Simulation summary

monoclinic ordered Si₀.₅Ge₀.₅O₂ [No. 15] by DFT-PBEsol => highest Γ-point phonon frequency of the simulation cell 1101 1/cm, E_mix (ref. SiO₂ and GeO₂, both C2/c) 14.24 meV/atom